Computed values

Crystal	Case	Theory	Remark	log10 of the uptake rate ratio, TiN(100) versus HfO2, 150 °C	log10 of the uptake rate ratio, TiN(100) versus HfO2, 250 °C	log10 of the uptake rate ratio, TiN(100) versus HfO2, 350 °C
TiN(100) (bare) versus OH-terminated a-HfO2 at 6.7 per nm²	initial uptake of tetrakis(dimethylamido)hafnium after the inhibitor pyridine (100 Pa; a layer with a one-molecule gap in each cell wherever it stays), precursor partial pressure 10 Pa	transition-state theory on rev-vdW-DF2//r2SCAN+rVV10 (no better than guessing on published processes)	this method missed its lab check on sticking probabilities; first steps on ideal surfaces, not a film's selectivity; one patch of a glass that a learned potential made; this approach missed its lab check on selectivity; uptake on TiN(100) is rough	-33.8	-29.6	-26.5